1. bilayer of PtSSe (Se-Pt-S from the bottom) on GaS with its upper layer shifted 1/6 of the cell's long diagonal from AbbA AbC stacking, notation read upward, anions as capital letters, coherently strained to a shared lattice, AbbA-BcA at 1/3: r²SCAN+rVV10 (remark: not checked against measurements) energy relative to AbbA BcA stacking 40.64 meV per unit cell, interlayer spacing between the facing atomic planes 3.588 Å, electrostatic potential step (vacuum above minus below) -802.7 mV
2. a parallel bilayer of MgCl2 on GaS midway between AbbA BcA and AbbA CaB stacking, sites lettered from the bottom, anions in capitals, strained to a common lattice: rev-vdW-DF2 (remark: not checked against measurements) energy relative to AbbA BcA stacking 10.32 meV per unit cell, interlayer spacing between the facing atomic planes 3.242 Å, electrostatic potential step (vacuum above minus below) 92.7 mV